Calculated properties

According to r2SCAN+rVV10, Na3LaSb2 in Amm2, No. 38 has a ρ_calc of 4.24 g/cc and a cohesive energy per atom of 3.01 eV/atom.
According to PBE, NaPt2Si2 in P4/nmm (no spin) has an enthalpy of formation of -0.61 eV/atom.
At the r2SCAN+U level, TlMnF4 in C2/c, No. 15 shows a ρ_calc of 6.14 g/cc and an energy relative to the most stable decomposition products of -38 meV atom⁻¹.
According to r2SCAN, NbCo4Be2Si2 in I4/mmm, No. 139 has an enthalpy of formation of -0.49 eV/atom.
At the r2SCAN level, PbAu2O2 in C2/c, No. 15 shows a volume of 18.0 Å³/atom.
At the r2SCANh level, MgMnVTe3 in P-6m2, No. 187 shows a band gap calculated with the r2SCANh hybrid functional of 1.68 eV and a difference between the direct and fundamental band gaps (r2SCANh) of 0.51 eV.
At the r2SCAN level, Ba2BC2N2(CN) in P2_1/m, No. 11 shows a total magnetic moment per atom of 0.00 μ_B/atom.
At the r2SCAN+U+rVV10 level, CuMoCl4 in P2_1/c, No. 14 shows a maximum atomic magnetic moment μ_max of 2.16 Bohr magnetons, a magnetization of 0.00 T and a lowest energy among non-FM spin configurations, referenced to FM of -1 meV per magnetic atom.
According to PBE, LiBaPdAl in P4/nmm, No. 129 has a total magnetic moment per atom of 0.00 μ_B/atom.
At the r2SCAN level, cubic argentous oxide in Pn-3m, No. 224 shows a ρ_calc of 7.15 g/cc and a cohesive energy per atom of 3.01 eV/atom. As measured, it has a density of 7.318 g/cm³ (cuprite type, from cell volume) and a cohesive energy of 849.32 kJ/mol, or 2.9342 eV per atom (enthalpy of atomisation at 298.15 K).
At the r2SCAN+rVV10 level, fluorite-type barium dibromide in Fm-3m, No. 225 shows a total magnetic moment per atom of 0.00 μ_B/atom.
At the r2SCAN level, GdAl2C2 in P-3m1 shows a G-modulus of 122 GPa and an E-modulus of 289 GPa.
According to r2SCAN, half-Heusler GdPtBi has an enthalpy of formation of -1.12 eV/atom.
According to r2SCAN+rVV10, CsPr2Ag3Te5 in Cmcm has a G-modulus of 19 GPa and an E-modulus of 48 GPa.
At the r2SCAN level, BAsO3 in P2_13, No. 198 shows an enthalpy of formation of -1.89 eV/atom.
At the r2SCAN level, MgCoNi2B2 in P62 shows a bulk modulus B_0 of 214 GPa.
At the r2SCAN level, TaFeB in P-62m shows a G-modulus of 183 GPa and an E-modulus of 446 GPa.
At the PBE level, Sr2SbF7 in C2/c shows a ρ_calc of 4.21 g/cc and a cohesive energy per atom of 4.67 eV/atom.
At the PBE level, CrIr3 in Pm-3m, No. 221 shows a total magnetic moment per atom of 0.30 μ_B/atom.
At the r2SCAN level, GdWC2 in Pnma, No. 62 shows a bulk modulus B_0 of 209 GPa.
According to r2SCAN, WTeO6 in R32, No. 155 has a ρ_calc of 6.97 g/cc, an energy relative to the most stable decomposition products of 18 meV atom⁻¹ and a cohesive energy per atom of 5.01 eV/atom.
At the r2SCAN level, LaGdO3 (lanthanum gadolinium oxide) in P3m1, No. 156 shows a maximum atomic magnetic moment μ_max of 6.85 Bohr magnetons, a magnetization of 0.00 T and a lowest energy among non-FM spin configurations, referenced to FM of -1.4 meV per magnetic atom.
At the r2SCAN level, LiAgI2 in I4_1/amd, No. 141 shows a volume of 28.2 Å³/atom.
At the r2SCAN level, LiTi5Ga3 in P63/mcm shows a ρ_calc of 5.31 g/cc, an energy relative to the most stable decomposition products of 37 meV atom⁻¹, a cohesive energy per atom of 4.14 eV/atom and a DOS at the Fermi level of 0.68 per eV per atom.
According to r2SCAN, LiYTe2 in R-3m has a high-frequency dielectric constant ε_∞ (r2SCAN) of 7.46.
At the r2SCAN+rVV10 level, Rb2MnCr2Te5 in P3m1, No. 156 shows an enthalpy of formation of -0.73 eV/atom.
At the HSE06 level, PbAlO3 in R3, No. 146 shows a theoretical band-gap energy of 0.57 eV.
At the r2SCAN level, orthorhombic yttrium(III) fluoride shows a total magnetic moment per atom of 0.00 μ_B/atom.
According to r2SCAN, CsBrO4 in I41/amd has a ρ_calc of 3.79 g/cc, an energy relative to the most stable decomposition products of 256 meV atom⁻¹ and a cohesive energy per atom of 2.67 eV/atom.
At the r2SCAN+rVV10 level, ScV3O6 in R3 shows a theoretical band-gap energy of 0.41 eV.
At the HSE06 level, AgOCN (silver(I) cyanate) in P2_1/m, No. 11 shows a theoretical lowest direct bandgap of 4.63 eV.
At the r2SCAN level, ScFe6Ge6 in P6/mmm, No. 191 shows a theoretical band-gap energy of 0.00 eV.